DFT results

1. TiInCoS3 [No. 11]: r2SCAN meta-GGA centroid of the occupied Ti 3d PDOS (E_VBM = 0) -2.97 eV, S 3p orbital occupancy per atom 4.7, centroid of the occupied S 3p PDOS (E_VBM = 0) -3.74 eV
2. RuFeZrSc [No. 216], 99Ru Mössbauer resonance: r2SCAN meta-GGA Ru isomer shift relative to Ru metal 0.06 mm/s, ruthenium nuclear quadrupole coupling e²Qq 0.00 mm/s
3. Ba6NiPdAu2 [R3]: r2SCAN meta-GGA average Ba Bader charge 1.02 e, average Ni Bader charge -1.53 e, average Pd Bader charge -1.59 e, average Au Bader charge -1.49 e
4. Ca2FeSi2 [C2/m]: r2SCAN meta-GGA Ca 3d partial density of states at the Fermi level per eV per Ca atom 0.15, Fe 3d partial density of states at the Fermi level per eV per Fe atom 0.43, Si 3p partial density of states at the Fermi level per eV per Si atom 0.17
5. Pt2ScYSb2 [No. 6]: r2SCAN meta-GGA average Y Bader charge 1.75 e, average Sc Bader charge 1.66 e, average Pt Bader charge -1.54 e, average Sb Bader charge -0.17 e
6. Ga5Y3 [No. 62]: r2SCAN meta-GGA stiffness matrix element C11 112 GPa, stiffness matrix element C12 45.7 GPa, stiffness matrix element C13 64.8 GPa, stiffness matrix element C22 155 GPa, stiffness matrix element C23 48.1 GPa, stiffness matrix element C33 112 GPa
7. MnPb5S6 [No. 12]: r²SCAN+rVV10 density-of-states mass of conduction electrons 0.43 mₑ, 300 K effective density of conduction-band states NC 7.1e+18 cm⁻³, energy difference from the first conduction band to the next with the same spin 0.66 eV, hole effective mass mp* 0.58 mₑ, hole density-of-states effective mass 1.4 mₑ, VB effective density of states at room temperature 4.1e+19 cm⁻³
8. SrPd4Pt [Cmmm]: r2SCAN meta-GGA average Sr Bader charge 1.45 e, average Pd Bader charge -0.23 e, average Pt Bader charge -0.52 e
9. PuNaCsO3 [No. 11]: r2SCAN meta-GGA me* 17.00 mₑ
10. C13H10ClN3O3 [No. 2]: r²SCAN+rVV10 C 2p orbital occupancy per atom 2.6, centroid of the occupied C 2p PDOS (E_VBM = 0) -5.02 eV, H 1s orbital occupancy per atom 0.7, centroid of the occupied H 1s PDOS (E_VBM = 0) -5.56 eV, O 2p orbital occupancy per atom 4.5, centroid of the occupied O 2p PDOS (E_VBM = 0) -3.39 eV
11. CuInSe2 [P3m1]: r²SCAN+rVV10 DOS(EF) 0.11 per eV per atom
12. K2LiCoCl6 [P-3m1]: r²SCAN+U+rVV10 K 3p orbital occupancy per atom 6.0, centroid of the occupied K 3p PDOS (E_VBM = 0) -11.68 eV, Co 3d orbital occupancy per atom 7.4, centroid of the occupied Co 3d PDOS (E_VBM = 0) -2.07 eV, Cl 3p orbital occupancy per atom 5.6, centroid of the occupied Cl 3p PDOS (E_VBM = 0) -1.73 eV